Computed values

formula & space group & case & theory & remark & E_form [eV] \\
\hline
TiPt9Pd2 & P4/mmm & neutral Pd vacancy, 24-atom cell, from the pure elements & BEEF-vdW & doubtful: it includes the strain energy of another functional's geometry & 0.5 \\